Simulation summary

PBEsol predicts that the band of the umbrella of CH3 bonded to Si (2 modes per cell) at the reacting site after the step O-H* + SiMe3(OEt) → O-SiMe2(OEt)* + CH4 on amorphous SiO2 with 4.1 OH per nm² (1.5 nm² cell) (remark: not checked against measurements; one small patch, and a learned potential made the glass; the product may have lower forms) has an infrared intensity (per cell, field normal to the surface) of 37 km/mol.